{"compound": "BaZnPF", "space_group": "P4/nmm, tetragonal", "system": "oxygen-on-phosphorus substitution (OP), in the growth that favours it most", "method": "r2SCAN with HSE06 band edges", "formation energy at the VBM for charge state +1 [eV]": 1.04, "formation energy at the VBM for charge state 0 [eV]": 2.25, "formation energy at the VBM for charge state -1 [eV]": 3.61}
{"compound": "Cu5O2(PO4)2", "space_group": "P-1", "system": "(001) surface, ending in 2 O over Cu, from the bulk band edges", "method": "HSE06", "IP [eV]": 8.00}